First-principles data

- Nb6VPt (I4/mmm): PET-OMAD-S (machine-learned potential) volume 17 Å³/atom
- HfIr8 (I4/mmm): SevenNet-l3i5 (machine-learned potential) volume 15 Å³/atom
- HfTi3In2Al2 (I4mm): r2SCAN+rVV10+SOC volume 18 Å³/atom
- Eu2MgZnAl6 (C222): HSE06 volume 22 Å³/atom
- Ti3VMoC5 (Cm): GFN1-xTB (tight binding) volume 9 Å³/atom
- NiMoB (P4/nbm): r2SCAN volume 10 Å³/atom
- MgSc2SnSi (Pmc21): LAK volume 21 Å³/atom
- TiTaMo3 (Fmm2): CHGNet 0.3.0 (machine-learned potential) volume 16 Å³/atom